Calculated properties

We ran HSE06-D3(BJ)//r²SCAN+rVV10 on the reaction O-H* + O-Ti(OiPr)3* → (O)2Ti(OiPr)2* + iPrOH (later ligand exchange; following O-H* + Ti(OiPr)4 → O-Ti(OiPr)3* + iPrOH; the grafted Ti is bonded to two O and one OH of the surface) on amorphous Ta2O5 surface with an OH density of 4.7 nm⁻² (cell cross-section 1.27 nm² parallel to the surface) (remark: r2SCAN+rVV10 missed its lab check on barriers; one patch of a glass that a learned potential made; the path ends above the lowest product, and the step's own rise may be far lower) and found that its effective energy barrier including the desorption step (largest climb from any state to any later state) is 1.79 eV.

We ran BEEF-vdW on rescaled rev-vdW-DF2 geometries on Cl migration toward the interior of RhAl at its Al/Rh-terminated (110) facet (Cl coverage 1.3 nm⁻², inward, lowest-energy surface site → lowest-energy site at 2.15–4.3 Å depth) (remark: not checked against measurements; the saddle leads to a state with a displaced host atom) and found that its overall classical barrier height (ZPE excluded) is 8.21 eV.

When the reaction O-Al(OMe)2* + H2O → O-Al(OH)(OMe)* + MeOH (co-reactant's ligand exchange; following O-H* + Al(OMe)3 → O-Al(OMe)2* + MeOH; the grafted Al is bonded to one O and one OH of the surface) on low-cristobalite SiO2(101) carrying 4.9 single (Q³) SiOH groups per 100 Å² (calculated in a cell of 1.63 square nanometers) is calculated with HSE06-D3(BJ)//r²SCAN+rVV10 with a ωB97M-V cluster correction (remark: r2SCAN+rVV10 missed its lab check on barriers; the path ends above the lowest product, and the step's own rise may be far lower), the overall Ea (max. rise from any state to a later state, incl. desorption) is 2.03 eV.

When outward migration of atomic sulfur at the silicon-terminated (011) surface of PtSi (axis convention b < a < c, θ(S) = 1.3 nm⁻², hop from the preferred site 0–2.37 Å deep to the preferred adsorption site) is calculated with r²SCAN+rVV10 on rescaled rev-vdW-DF2 geometries (remark: not checked against measurements; a host atom moved far off its site; metastable, as a structure with a displaced host atom lies lower; the saddle leads to a state with a displaced host atom), the overall classical barrier height (ZPE excluded) is 0.08 eV.